Relaxed structures from a DFT study of Ru(EtCp)2 adsorbed on bare Cu(111)

They can include metastable forms and reference structures, such as a clean host or a free molecule. Learned potentials proposed many of the starting structures, and made any amorphous part.

A slab (C14Cu108H18Ru), relaxed in r2SCAN+rVV10 with the first 54 atoms held:
141
Lattice="13.0813 0 0 -6.5407 11.3288 0 0 0 30" pbc="T T F"
Cu 2.907 0 5
Cu 7.267 0 5
Cu 11.628 0 5
Cu 0.727 1.259 5
Cu 5.087 1.259 5
Cu 9.448 1.259 5
Cu -1.454 2.518 5
Cu 2.907 2.518 5
Cu 7.267 2.518 5
Cu 0.727 3.776 5
Cu 5.087 3.776 5
Cu 9.448 3.776 5
Cu -1.454 5.035 5
Cu 2.907 5.035 5
Cu 7.267 5.035 5
Cu -3.634 6.294 5
Cu 0.727 6.294 5
Cu 5.087 6.294 5
Cu -1.454 7.553 5
Cu 2.907 7.553 5
Cu 7.267 7.553 5
Cu -3.634 8.811 5
Cu 0.727 8.811 5
Cu 5.087 8.811 5
Cu -5.814 10.07 5
Cu -1.454 10.07 5
Cu 2.907 10.07 5
Cu 1.454 0 7.056
Cu 5.814 0 7.056
Cu 10.174 0 7.056
Cu -0.727 1.259 7.056
Cu 3.634 1.259 7.056
Cu 7.994 1.259 7.056
Cu 1.454 2.518 7.056
Cu 5.814 2.518 7.056
Cu 10.174 2.518 7.056
Cu -0.727 3.776 7.056
Cu 3.634 3.776 7.056
Cu 7.994 3.776 7.056
Cu -2.907 5.035 7.056
Cu 1.454 5.035 7.056
Cu 5.814 5.035 7.056
Cu -0.727 6.294 7.056
Cu 3.634 6.294 7.056
Cu 7.994 6.294 7.056
Cu -2.907 7.553 7.056
Cu 1.454 7.553 7.056
Cu 5.814 7.553 7.056
Cu -5.087 8.811 7.056
Cu -0.727 8.811 7.056
Cu 3.634 8.811 7.056
Cu -2.907 10.07 7.056
Cu 1.454 10.07 7.056
Cu 5.814 10.07 7.056
Cu 2.17 1.243 9.1
Cu 6.531 1.247 9.1
Cu 10.892 1.247 9.099
Cu -0.009 2.501 9.099
Cu 4.349 2.499 9.095
Cu 8.714 2.505 9.101
Cu 2.171 3.759 9.095
Cu 6.535 3.761 9.094
Cu 10.895 3.762 9.1
Cu -0.008 5.017 9.094
Cu 4.356 5.023 9.105
Cu 8.718 5.022 9.095
Cu -2.184 6.28 9.099
Cu 2.175 6.285 9.106
Cu 6.531 6.28 9.107
Cu -0.009 7.541 9.095
Cu 4.352 7.534 9.127
Cu 8.719 7.539 9.095
Cu -2.185 8.799 9.099
Cu 2.175 8.797 9.107
Cu 6.534 8.8 9.099
Cu -4.367 10.057 9.098
Cu -0.009 10.061 9.096
Cu 4.352 10.06 9.097
Cu -2.189 11.316 9.1
Cu 2.17 11.32 9.096
Cu 6.532 11.318 9.098
Cu 0.716 1.242 11.144
Cu 5.075 1.234 11.143
Cu 9.437 1.241 11.141
Cu 2.895 2.492 11.141
Cu 7.259 2.493 11.142
Cu 11.618 2.498 11.141
Cu 5.084 3.733 11.12
Cu 0.712 3.753 11.139
Cu 9.441 3.754 11.14
Cu -1.466 5.013 11.14
Cu 2.886 5 11.114
Cu 7.271 5.002 11.125
Cu 0.696 6.272 11.122
Cu 9.442 6.272 11.135
Cu -1.469 7.534 11.14
Cu 7.272 7.539 11.122
Cu -3.639 8.796 11.135
Cu 0.702 8.797 11.13
Cu 5.082 8.813 11.131
Cu -1.467 10.052 11.141
Cu 2.892 10.065 11.13
Cu 7.262 10.063 11.133
Cu -3.645 11.311 11.142
Cu 0.714 11.31 11.14
Cu 5.078 11.319 11.14
Cu 5.092 6.258 11.165
Cu 2.882 7.542 11.165
H 7.391 7.806 13.342
H 2.906 5.338 13.543
C 3.556 6.19 13.702
H 5.606 5.265 13.815
H 2.117 7.914 13.84
C 4.987 6.152 13.85
C 3.136 7.556 13.867
C 5.452 7.483 14.14
C 4.304 8.343 14.133
H 6.679 10.027 14.173
C 6.881 7.876 14.325
H 4.313 9.41 14.302
C 7.079 9.282 14.866
H 4.083 3.582 15.009
H 7.383 7.136 14.955
H -4.942 9.499 14.998
Ru 4.071 6.826 15.701
H 6.576 9.406 15.828
H 4.428 2.102 15.905
C 4.017 3.109 15.99
H 2.959 3.014 16.241
H 5.837 3.958 16.774
C 4.777 3.912 17.04
H 2.058 5.147 16.97
C 4.277 5.308 17.247
C 2.917 5.757 17.205
C 2.887 7.152 17.507
H 2.005 7.773 17.545
C 5.082 6.447 17.584
H 6.156 6.439 17.697
C 4.228 7.58 17.743
H 4.728 3.385 18.002
H 4.54 8.581 17.997

A slab (C14Cu108H18Ru), relaxed in r2SCAN+rVV10 with the first 54 atoms held:
141
Lattice="13.0813 0 0 -6.5407 11.3288 0 0 0 30" pbc="T T F"
Cu 2.907 0 5
Cu 7.267 0 5
Cu 11.628 0 5
Cu 0.727 1.259 5
Cu 5.087 1.259 5
Cu 9.448 1.259 5
Cu -1.454 2.518 5
Cu 2.907 2.518 5
Cu 7.267 2.518 5
Cu 0.727 3.776 5
Cu 5.087 3.776 5
Cu 9.448 3.776 5
Cu -1.454 5.035 5
Cu 2.907 5.035 5
Cu 7.267 5.035 5
Cu -3.634 6.294 5
Cu 0.727 6.294 5
Cu 5.087 6.294 5
Cu -1.454 7.553 5
Cu 2.907 7.553 5
Cu 7.267 7.553 5
Cu -3.634 8.811 5
Cu 0.727 8.811 5
Cu 5.087 8.811 5
Cu -5.814 10.07 5
Cu -1.454 10.07 5
Cu 2.907 10.07 5
Cu 1.454 0 7.056
Cu 5.814 0 7.056
Cu 10.174 0 7.056
Cu -0.727 1.259 7.056
Cu 3.634 1.259 7.056
Cu 7.994 1.259 7.056
Cu 1.454 2.518 7.056
Cu 5.814 2.518 7.056
Cu 10.174 2.518 7.056
Cu -0.727 3.776 7.056
Cu 3.634 3.776 7.056
Cu 7.994 3.776 7.056
Cu -2.907 5.035 7.056
Cu 1.454 5.035 7.056
Cu 5.814 5.035 7.056
Cu -0.727 6.294 7.056
Cu 3.634 6.294 7.056
Cu 7.994 6.294 7.056
Cu -2.907 7.553 7.056
Cu 1.454 7.553 7.056
Cu 5.814 7.553 7.056
Cu -5.087 8.811 7.056
Cu -0.727 8.811 7.056
Cu 3.634 8.811 7.056
Cu -2.907 10.07 7.056
Cu 1.454 10.07 7.056
Cu 5.814 10.07 7.056
Cu 2.175 1.243 9.1
Cu 6.534 1.249 9.106
Cu 10.898 1.247 9.094
Cu -0.001 2.504 9.097
Cu 4.353 2.501 9.095
Cu 8.709 2.507 9.116
Cu 2.174 3.763 9.1
Cu 6.539 3.762 9.117
Cu 10.898 3.764 9.097
Cu -0.004 5.021 9.099
Cu 4.352 5.025 9.094
Cu 8.712 5.023 9.109
Cu -2.185 6.28 9.098
Cu 2.172 6.282 9.1
Cu 6.534 6.279 9.105
Cu -0.008 7.537 9.099
Cu 4.351 7.545 9.095
Cu 8.713 7.541 9.098
Cu -2.189 8.795 9.1
Cu 2.17 8.797 9.098
Cu 6.532 8.8 9.097
Cu -4.368 10.055 9.101
Cu -0.011 10.053 9.095
Cu 4.353 10.058 9.098
Cu -2.19 11.308 9.094
Cu 2.173 11.314 9.096
Cu 6.536 11.316 9.098
Cu 0.719 1.238 11.139
Cu 5.06 1.227 11.122
Cu 9.451 1.227 11.12
Cu 2.892 2.495 11.143
Cu 11.63 2.499 11.13
Cu 0.718 3.757 11.141
Cu 5.054 3.758 11.112
Cu 9.458 3.763 11.134
Cu -1.456 5.019 11.138
Cu 2.891 5.018 11.14
Cu 0.716 6.274 11.14
Cu 5.067 6.285 11.124
Cu 9.447 6.287 11.133
Cu -1.462 7.534 11.143
Cu 2.894 7.534 11.14
Cu 7.257 7.544 11.134
Cu -3.643 8.794 11.143
Cu 0.714 8.787 11.14
Cu 5.076 8.793 11.14
Cu -1.466 10.047 11.142
Cu 2.898 10.042 11.133
Cu 7.258 10.051 11.142
Cu -3.647 11.305 11.143
Cu 0.714 11.292 11.124
Cu 5.084 11.304 11.134
Cu 7.253 2.481 11.173
Cu 7.261 5.03 11.156
H 9.897 1.243 13.364
H 5.573 4.239 13.565
H 6.436 1.677 13.74
C 6.594 3.921 13.736
C 7.055 2.559 13.826
H 1.377 11.145 13.889
C 7.718 4.782 13.981
H 7.701 5.861 13.987
C 8.455 2.576 14.164
C 8.855 3.951 14.239
C 9.349 1.39 14.317
H 9.855 4.299 14.453
C 8.63 0.099 14.671
H 2.799 10.605 14.769
H 10.124 1.622 15.054
H 4.412 2.081 15.084
H 8.08 0.204 15.609
Ru 7.312 3.558 15.743
H 3.376 0.905 15.899
C 4.008 1.78 16.052
H 3.369 2.589 16.412
H 5.703 0.608 16.691
C 5.13 1.472 17.038
H 4.823 4.441 16.968
C 5.778 4.008 17.222
C 6.078 2.608 17.269
C 6.962 4.739 17.543
C 7.461 2.488 17.63
H 7.052 5.814 17.583
H 7.995 1.558 17.758
C 8.005 3.798 17.797
H 4.695 1.181 18.003
H 9.022 4.036 18.068
